First-principles data

C18S2F10 [P-1] by r²SCAN+rVV10 => electron effective mass 2.90 m₀
orthorhombic HfGeS4 [Cmc2_1] by r²SCAN+rVV10 => electron effective mass 0.68 m₀
Na3La2TiS6 [C2/m] by r²SCAN => electron effective mass 3.00 m₀
pinchite (Hg5O4Cl2) by r²SCAN => electron effective mass 0.28 m₀
monoclinic thulium nickelate by r²SCAN+U => electron effective mass 1.40 m₀
Tl3Ni2F7 [Cmmm] by r²SCAN+U+rVV10 => electron effective mass 0.58 m₀
triclinic Zn2CuBaF8 [P-1] by r²SCAN => electron effective mass 38.00 m₀
orthorhombic FeLuCsS3 [Cmcm] by r²SCAN+rVV10 => electron effective mass 3.00 m₀
Li2PuGeSe4 [P2/m] by r²SCAN => electron effective mass 8.50 m₀
tetragonal PdLiPSe4 [I4/mcm] by r²SCAN => electron effective mass 0.43 m₀
orthorhombic HfPuLiS4 [Imma] by r²SCAN => electron effective mass 0.43 m₀
tetragonal ZrAg2F6 [P4_2/mnm] by r²SCAN => electron effective mass 0.63 m₀